| Crystal | System | Method | Remark | Result |
|---|---|---|---|---|
| Si4O5N2 in the amorphous state | reaction Si-O + H2 → Si-H + H-O of one molecule with one Si-O bond, attacked Si centre linked to 2 O and 2 N, at one 1.65 Å bond selected for a low-lying TS and product, leaving O shared by 2 Si at an angle of 91° | r2SCAN+rVV10 | not checked against measurements; a learned potential made the glass | relative energy ΔE of the reactant complex (free gas + empty glass = 0) 0.53 eV |
| the reaction N2H4* → NH2NH* + H* on Mo(321) precovered with 3.0 (CH3)3CN per nm² | 1.67 nm² cell | rev-vdW-DF2 | this method missed its lab check on clean surfaces' barriers; the layer has a lower arrangement that the search missed; the search may have missed a lower arrangement of the layer | barrier height from the adsorbed reactant to the transition state 0.57 eV |